Ru(CH3C(O)CHC(CH2)O) adsorbed on Ru(0001) was studied in rev-vdW-DF2, where its shortest bond from adsorbate Ru to surface Ru equals 2.33 Å, its shortest bond from adsorbate C to surface Ru equals 2.18 Å, its shortest bond from adsorbate O to surface Ru equals 2.06 Å, its longest C-C bond length within the adsorbate equals 1.50 Å, its longest C-O bond length within the adsorbate equals 1.31 Å and its Ru-O bond length within the adsorbate equals 2.06 Å.